C in Fd-3m, C primary knock-on atom (PKA), T = 0 K, 184 atoms, CN = 4 (C), initial velocity along [-0.04 -0.73 1], 35° off the PKA→bonded neighbor vector, impact parameter b = 0.4 Å to C 2.5 Å ahead / r²SCAN molecular dynamics (remark: not checked against measurements) / threshold displacement energy (for any lasting damage): 26.0 eV / threshold displacement energy (for a Frenkel pair, not necessarily of the struck atom): 59.0 eV
SiC in P6_3mc, Si primary knock-on atom (PKA), 4H, [0 1 -1 0.21] PKA from one of the symmetry-inequivalent sites, CN = 4 (C), 192-atom box, 0 K, 68° off a NN direction, impact parameter b = 1.7 Å for Si at 2.6 Å downrange / r²SCAN molecular dynamics (remark: not checked against measurements) / threshold displacement energy (for any lasting damage): 23.7 eV / threshold displacement energy (for a Frenkel pair, not necessarily of the struck atom): 23.7 eV
HfO2 (hafnium oxide), O primary knock-on atom (PKA), monoclinic baddeleyite structure, axes a < b < c, β = 99°, bonded to 3 Hf, 192-atom cell at 0 K, kicked about 3° off the line of one of its bonds, towards that neighbour, 3° from pointing at a bonded neighbour, 68° from the c axis, on a line that passes 0.1 Å from the Hf atom 2.0 Å ahead / r²SCAN molecular dynamics (remark: this method missed its lab check in oxides; the pseudopotentials are a few % off in the closest collision) / threshold displacement energy (for any lasting damage): 34.2 eV / threshold displacement energy (for a Frenkel pair, not necessarily of the struck atom): 34.2 eV
GaAs (gallium arsenide) in F-43m, As primary knock-on atom (PKA), PKA bonded to 4 Ga, 144-atom supercell, 0 K, recoil along [-0.08 -1 -0.75], 33° from the direction to a bonded neighbor, impact parameter 0.6 Å relative to the As atom 4.0 Å ahead / r²SCAN molecular dynamics (remark: not checked against measurements) / threshold displacement energy (for any lasting damage): 23.7 eV / threshold displacement energy (for a Frenkel pair, not necessarily of the struck atom): 23.7 eV
Si in Fd-3m, recoiling Si atom, bonded to 4 Si, 144-atom cell at 0 K, kicked along [0.77 -1 0.16], 43° from pointing at a bonded neighbour, on a line that passes 0.7 Å from the Si atom 3.8 Å ahead / r²SCAN molecular dynamics (remark: not checked against measurements; may be too low, as the damage wasn't relaxed) / threshold displacement energy (for any lasting damage): 13.7 eV / threshold displacement energy (for a Frenkel pair, not necessarily of the struck atom): 13.7 eV
Si3N4, Si primary knock-on atom (PKA), structure: β-Si3N4, coordination: 4 N, cell: 182 atoms, temperature: 0 K, knock-on direction: [-0.11 -0.13 0.24 1], angle from direction to a bonded neighbor: 23°, impact parameter: 0.7 Å to N 1.6 Å ahead / r²SCAN molecular dynamics (remark: not checked against measurements) / threshold displacement energy (for any lasting damage): 53.8 eV / threshold displacement energy (for a Frenkel pair, not necessarily of the struck atom): 53.8 eV